Computed values

In4Se2TeS, two-dimensional crystal by r²SCAN (remark: doubtful) => conduction band minimum below the vacuum level 4.22 eV
(100) orthorhombic MgGeN2 surface, film thickness 5.6 Å by GGA-PBE => conduction band minimum below the vacuum level 3.48 eV
hexagonal MnTaSe2Te2 [P-6m2], Pb_{Mn}, 1/4 substitution by r2SCAN+rVV10 (remark: not the ground state; doubtful: it includes the strain energy of another functional's geometry) => substitutional energy 2.22 eV
rhombohedral CdCl2 [R-3m], two-dimensional crystal, 3-layer stack by PBE+D3(BJ) => E_vac − E_VBM 7.96 eV